We ran ωB97M-V/C-PCM//B3LYP-D4 with no outer waters and a literature proton hydration energy on the aqueous half-reaction [IrCl5(H2O)]⁻ + e⁻ ⇌ [IrCl5(H2O)]²⁻ (remark: the same calculation in ωB97M-V/SMD missed its lab check) and found that its standard redox potential (vs. SHE) is 1.62 V.
When Be and Ge co-doped wurtzite AlN (12.5% and 12.5% of cation sites, respectively) (fully relaxed, single Al36Be6Ge6N48 SQS) is calculated with DFT (LDA) (remark: not checked against measurements), the a is 3.059 Å and the c-axis lattice constant is 4.912 Å.
When an O atom (bonded to 2 Si at 1.63 to 1.67 Å with an angle of 117°; 1.2 Å into the amorphous SiO2 from the interface) in a stack of (001)-oriented monoclinic HfO2 on amorphous SiO2 is calculated with PBEsol ΔSCF on HSE06 geometries (remark: atoms' shifts narrowly missed their lab check; one small model of the interface; includes this model's interface dipole), the O 1s BE shift vs. the mean BE inside m-HfO2 is 1.23 eV, the initial-state part of the O 1s shift (relative to the mean line inside the monoclinic HfO2) is 0.02 eV and the final-state (screening) part of the O 1s shift (relative to the mean line inside the monoclinic HfO2) is 1.21 eV.
When Ir_C in diamond (C) (ground-state configuration in each charge state) is calculated with DD-r²SCAN, the (0/−) thermodynamic transition level above the valence band edge is 4.54 eV, the pressure dependence of the (0/-1) level above E_V, d(E_T − E_V)/dP is 3 meV/GPa and the pressure coefficient of the depth of the (0/-1) charge transition level below the conduction band edge is 3 meV/GPa.
When F_O in m-HfO2 (ground-state configuration in each charge state) is calculated with DFT-HSE06 (remark: the supercell may bias an open shell's anisotropy; not checked against measurements), the (+1/0) charge transition level above the VBM at -1.5% hydrostatic volume change is 5.571 eV, the (+1/0) charge transition level above the VBM at +1.5% hydrostatic volume change is 5.495 eV, the CTL (+1/0) referenced to the valence band edge, -2% in-plane biaxial strain on (001) is 5.620 eV, the CTL (+1/0) referenced to the valence band edge, +2% in-plane biaxial strain on (001) is 5.445 eV, the ε(+1/0) − E_VBM under [100] uniaxial stress at -1% strain is 5.583 eV and the ε(+1/0) − E_VBM under [100] uniaxial stress at +1% strain is 5.465 eV.
We ran one-shot HSE06 on r²SCAN+rVV10 orbitals and geometries on a free-standing (111) film of 3 cation layers cut from polar orthorhombic (Pca21) Hf0.5Zr0.5O2 (polar axis c, Hf and Zr in alternate planes, with 1 × (F⁻ added on the positive face and O replaced by F on the negative face) per 45 Å² cell) (remark: not checked against measurements; the k-mesh can miss a band edge) and found that its E_ea relative to the bulk conduction-band edge (positively polarised face) is 2.65 eV and its depth of the bulk conduction band minimum below the vacuum level of the negative polar face is 2.27 eV.
When the decomposition of chemisorbed or physisorbed CH3NCH2 to surface-bound CH3NCH and H on Co/Si-terminated CoSi(100) is calculated with harmonic transition-state theory on optB88-vdW//rev-vdW-DF2 (remark: the same calculation in rev-vdW-DF2 missed its lab check on barriers), the 200 °C forward rate constant, log10(k/s⁻¹) is 8.1, the 300 °C forward rate constant, log10(k/s⁻¹) is 9.1, the 400 °C forward rate constant, log10(k/s⁻¹) is 9.8, the lg(k_rev/s⁻¹) at 300 °C, site-normalised, unit coverages is 10.1 and the log10 of the reactive sticking coefficient at 300 °C is 0.0.
When the gas-phase dissociative electron attachment e⁻ + HfF2 → HfF + F⁻ is calculated with ωB97M-V//ωB97X-D3(BJ) (remark: not checked against measurements; the spin-orbit correction may lower a closed shell slightly too much), the E_th (thermochemical, 0 K) is 3.37 eV.
We ran rev-vdW-DF2//r²SCAN+rVV10 on the ligand transfer F* + Ga(CH3)3 → CH3* + GaF(CH3)2, which hands CH3 to a top Al atom (originally bonded to 3 O and 3 F) on fluorinated (0001)-oriented alpha-phase Al2O3, fluorine areal density 15.3×10¹⁴ cm⁻² (simulation cell with a 1.37 nm² cross-section parallel to the surface) (remark: r2SCAN+rVV10 missed its lab check on barriers; other bonds change too) and found that its activation energy of the reverse reaction, measured from the adsorbed products is 0.53 eV and its overall barrier including desorption (largest rise from any state to a later one) is 1.83 eV.
We ran r²SCAN + a Boltzmann size-effect model on LaNi2Si (space group R-3m) ((10-10) top surface, current along [-12-10], single crystal with fully diffuse surfaces) (remark: not checked against measurements; its bulk resistivity comes from a calculation that missed its lab check) and found that its resistivity at 295 K for a film thickness of 5 nm is 23.6 μΩ-cm, its resistivity at 295 K for a film thickness of 10 nm is 17.8 μΩ-cm and its resistivity at 295 K for a film thickness of 20 nm is 14.8 μΩ-cm.
When POF3* → PF2O* + F* on Rh(111) is calculated with RPBE//rev-vdW-DF2 (remark: no saddle, as the path falls straight to the products; the reactant is unbound in this method, so this means little), the activation energy along the proposed path, from the adsorbed reactant is 0.15 eV.
We ran BEEF-vdW on rescaled rev-vdW-DF2 geometries on Ag in place of one Al atom in the top plane of the Al/Ni-terminated NiAl(110) surface (remark: the same calculation in rev-vdW-DF2 missed its lab check on pure metals) and found that its ΔE_sub (Ag from Ag(s), Al to Al(s)) is 1.21 eV and its ΔE_seg (this site minus the equivalent site at 4.2 Å depth) is -0.59 eV.